rev-vdW-DF2//r²SCAN+rVV10 run on methylated amorphous SiO2 as a model for SiOCH, with 2.8 Si–CH3 nm⁻² and 1.4 OH nm⁻², inhibitor layer of bis(dimethylamino)dimethylsilane (bound by SiMe2(NMe2)2 + H* → SiC4H12N* + C2H7N), cell footprint 1.45 nm² (remark: r2SCAN+rVV10 missed its lab check on layers' densities and losses; another form might fill its gaps; one patch of a glass that a learned potential made; the slab may have a lower form) finished: saturation density of molecules, until sites are exhausted or further molecules bind over 0.5 eV more weakly than the first = 0.7 molecules per nm²
RPBE//r²SCAN+rVV10 run on bare TiN(100), inhibitor layer of butanethiol (bound by BuSH → C4H9S* + ½ H2), 1.78 nm² cell (remark: r2SCAN+rVV10 missed its lab check on layers' densities and losses; its electronic state is in doubt) finished: saturation density of molecules, until sites are exhausted or further molecules bind over 0.7 eV more weakly than the first = 4.5 molecules per nm²
optB88-vdW//r²SCAN+rVV10 run on W (110), bare, inhibitor layer of (dimethylamino)trimethylsilane (bound by SiMe3(NMe2) → SiC5H14N* + ½ H2), cell footprint 1.48 nm² (remark: r2SCAN+rVV10 missed its lab check on layers' densities and losses) finished: saturation density of molecules, until sites are exhausted or further molecules bind over 1.2 eV more weakly than the first = 2.0 molecules per nm²
RPBE//r²SCAN+rVV10 run on Cu (111), bare, inhibitor layer of 1,2-ethanedithiol (bound by ethanedithiol → C2H5S2* + ½ H2), cell footprint 1.48 nm² (remark: r2SCAN+rVV10 missed its lab check on layers' densities and losses) finished: saturation density of molecules, until sites are exhausted or further molecules bind over 1.2 eV more weakly than the first = 6.1 molecules per nm²
optB88-vdW//r²SCAN+rVV10 run on amorphous Al2O3 with 7.2 OH per 100 Å² of surface, inhibitor layer of 1-hexyne (bound by BuCCH + H* → C6H11*), cell footprint 1.11 nm² (remark: r2SCAN+rVV10 missed its lab check on layers' densities and losses; one patch of a glass that a learned potential made; sensitive to the site; the slab has a lower form; this layer may not form) finished: saturation density of molecules, until sites are exhausted or further molecules bind over 0.6 eV more weakly than the first = 3.6 molecules per nm²
optB88-vdW//r²SCAN+rVV10 run on Mo (110), bare, inhibitor layer of 1,2,4-triazole (bound by triazole → C2H3N3*), cell footprint 1.54 nm² (remark: r2SCAN+rVV10 missed its lab check on layers' densities and losses) finished: saturation density of molecules, until sites are exhausted or further molecules bind over 2.0 eV more weakly than the first = 2.6 molecules per nm²
r²SCAN+rVV10 run on a-Si3N4 with an areal density of 4.3 per nm² for NH2 and 4.3 per nm² for NH, inhibitor layer of benzoic acid (bound by PhCOOH + NH2* → C7H5O2* + NH3), cell footprint 1.16 nm² (remark: this method missed its lab check on layers' densities and losses; one patch of a glass that a learned potential made; the slab has a lower form) finished: saturation density of molecules, until sites are exhausted or further molecules bind over 0.6 eV more weakly than the first = 4.3 molecules per nm²
r²SCAN+rVV10 run on amorphous TiO2 with 4.1 OH per 100 Å² of surface, inhibitor layer of butylphosphonic acid (bound by BuPO3H2 + OH* → PC4H10O3* + H2O), cell footprint 1.46 nm² (remark: this method missed its lab check on layers' densities and losses; one patch of a glass that a learned potential made) finished: saturation density of molecules, until sites are exhausted or further molecules bind over 1.1 eV more weakly than the first = 3.4 molecules per nm²
rev-vdW-DF2//r²SCAN+rVV10 run on Ru (0001), bare, inhibitor layer of benzaldehyde (bound by benzaldehyde → C7H5O* + ½ H2), cell footprint 1.57 nm² (remark: r2SCAN+rVV10 missed its lab check on layers' densities and losses) finished: saturation density of molecules, until sites are exhausted or further molecules bind over 2.0 eV more weakly than the first = 2.5 molecules per nm²
rev-vdW-DF2//r²SCAN+rVV10 run on OH-terminated wz-CoO(0001), 5.7 bridge-bonded OH per nm², a model for cobalt's native oxide, inhibitor layer of butanethiol (bound by BuSH + OH* → C4H9S* + H2O), cell footprint 1.40 nm² (remark: r2SCAN+rVV10 missed its lab check on layers' densities and losses; this method nearly closes the oxide's gap) finished: saturation density of molecules, until sites are exhausted or further molecules bind over 1.0 eV more weakly than the first = 5.7 molecules per nm²
rev-vdW-DF2//r²SCAN+rVV10 run on amorphous HfO2 with 6.7 OH per 100 Å² of surface, inhibitor layer of pentanenitrile (bound by BuCN + H* → C5H10N*), cell footprint 1.19 nm² (remark: r2SCAN+rVV10 missed its lab check on layers' densities and losses; one patch of a glass that a learned potential made; this layer may not form) finished: saturation density of molecules, until sites are exhausted or further molecules bind over 0.5 eV more weakly than the first = 4.2 molecules per nm²
rev-vdW-DF2//r²SCAN+rVV10 run on monoclinic ZrO2(-111), hydroxylated (4.5 bridging OH per nm²), inhibitor layer of pyridine (bound by pyridine → pyridine*), cell footprint 1.33 nm² (remark: r2SCAN+rVV10 missed its lab check on layers' densities and losses; this layer may not form) finished: saturation density of molecules, until sites are exhausted or further molecules bind over 0.5 eV more weakly than the first = 3.8 molecules per nm²
optB88-vdW//r²SCAN+rVV10 run on amorphous InGaZnO4 with 6.9 OH per 100 Å² of surface, inhibitor layer of aniline (bound by aniline + OH* → C6H6N* + H2O), cell footprint 1.16 nm² (remark: r2SCAN+rVV10 missed its lab check on layers' densities and losses; one patch of a glass that a learned potential made; sensitive to the site; the slab has a lower form) finished: saturation density of molecules, until sites are exhausted or further molecules bind over 0.7 eV more weakly than the first = 4.3 molecules per nm²